DFT results

Ni₄Mo₃WSe₁₆ (space group C2, No. 5)
functional: vdW-DF-cx
density of states within about 0.4 eV of the Fermi energy: 0.622 states/eV per atom

AuSnSb (space group F-43m, No. 216)
functional: PBEsol
remark: doubtful
density of states within about 0.4 eV of the Fermi energy: 0.335 states/eV per atom

LaMn2Ge2N (space group Cmmm)
functional: r2SCAN
density of states within about 0.4 eV of the Fermi energy: 0.465 states/eV per atom
maximum atom-resolved spin moment: 2.925 Bohr magnetons

BaPb₆ (space group Cmcm, No. 63)
functional: r2SCAN
density of states within about 0.4 eV of the Fermi energy: 0.445 states/eV per atom

Y4Hf2As5P (space group Cm)
functional: BEEF-vdW
density of states within about 0.4 eV of the Fermi energy: 0.290 states/eV per atom

CuAuLi₈ (space group I4₁/a, No. 88), (001) plane strained biaxially by -0.5%
functional: optPBE-vdW
density of states within about 0.4 eV of the Fermi energy: 0.371 states/eV per atom

V₂Sn₃Se₁₀ (space group P-3m1, No. 164), pressurized to 4 GPa
functional: rVV10
density of states within about 0.4 eV of the Fermi energy: 0.458 states/eV per atom
spin polarization around the Fermi energy: 65.75 %
maximum atom-resolved spin moment: 1.406 Bohr magnetons

Cr3WTi2C6 (space group C2/m)
functional: AM05
density of states within about 0.4 eV of the Fermi energy: 0.649 states/eV per atom
spin polarization around the Fermi energy: 34.39 %
maximum atom-resolved spin moment: 1.385 Bohr magnetons

FePtO₄ (space group Imm2, No. 44)
functional: LDA
density of states within about 0.4 eV of the Fermi energy: 0.522 states/eV per atom
maximum atom-resolved spin moment: 1.330 Bohr magnetons

ZrCrSi₄C₆ (space group Pmm2, No. 25)
functional: HSE06
density of states within about 0.4 eV of the Fermi energy: 0.076 states/eV per atom
spin polarization around the Fermi energy: 57.54 %
maximum atom-resolved spin moment: 2.168 Bohr magnetons

Ta₄V₆PbSi (space group P-3m1, No. 164)
functional: r2SCAN
density of states within about 0.4 eV of the Fermi energy: 1.025 states/eV per atom

Mn₃Co₂Ni₇ (space group Pmmm, No. 47), pressurized to 12 GPa
functional: PBEsol
density of states within about 0.4 eV of the Fermi energy: 1.248 states/eV per atom
spin polarization around the Fermi energy: 26.98 %
maximum atom-resolved spin moment: 2.624 Bohr magnetons

PdNi₄Cu₄In₃ (space group P3m1, No. 156), pressurized to 9 GPa
functional: r2SCAN+rVV10
density of states within about 0.4 eV of the Fermi energy: 0.473 states/eV per atom

TlInCuCl₂Br₂ (space group Cmcm, No. 63)
functional: PBEsol
density of states within about 0.4 eV of the Fermi energy: 0.428 states/eV per atom

Sr₂Mo₃O₈ (space group C2/m, No. 12)
functional: rMS-RPBEl
density of states within about 0.4 eV of the Fermi energy: 0.169 states/eV per atom

SrCo3V4O12 (space group Im-3), on the lattice of CaCo3V4O12
functional: r2SCAN
remark: doubtful
density of states within about 0.4 eV of the Fermi energy: 0.484 states/eV per atom
spin polarization around the Fermi energy: 76.50 %

Y₂CoIn₈ (space group P4/mmm, No. 123), at the lattice parameters of Sc₂CoIn₈
functional: r2SCAN
density of states within about 0.4 eV of the Fermi energy: 0.371 states/eV per atom
G_VRH: 45.55 GPa
VRH Young's modulus: 117.2 GPa
elastic constant C11: 157.7 GPa
elastic constant C12: 56.14 GPa
elastic constant C13: 60.56 GPa

Ti₂NbSnS₈ (space group P2/m, No. 10)
functional: rVV10
density of states within about 0.4 eV of the Fermi energy: 0.348 states/eV per atom

Sn2TiPtSe8 (space group P2/m), at 2 GPa
functional: N12
density of states within about 0.4 eV of the Fermi energy: 0.283 states/eV per atom

Ge₄SSe₆Te (space group P3m1, No. 156)
functional: BEEF-vdW
density of states within about 0.4 eV of the Fermi energy: 0.343 states/eV per atom

In₅BP₆ (space group C2/m, No. 12)
functional: PBEsol
density of states within about 0.4 eV of the Fermi energy: 0.342 states/eV per atom

PtNi15 (space group P-6m2)
functional: PBEsol
density of states within about 0.4 eV of the Fermi energy: 1.662 states/eV per atom
spin polarization around the Fermi energy: -64.85 %
maximum atom-resolved spin moment: 0.680 Bohr magnetons

Hf4Ag3PdCu4 (space group Cmmm)
functional: PBEsol
density of states within about 0.4 eV of the Fermi energy: 0.444 states/eV per atom
highest Gamma-point phonon wavenumber of the calculated cell: 206.8 1/cm
configurational energy (I4mm ordering taken as zero): -0.272 meV per atom

Hf3C2Sb (space group P63/mmc), +1.5% biaxial strain in the (0001) plane
functional: LDA
density of states within about 0.4 eV of the Fermi energy: 0.352 states/eV per atom
elastic strain energy: 7.119 meV per atom
average of the two in-plane principal stresses (tension taken as positive): 5.039 GPa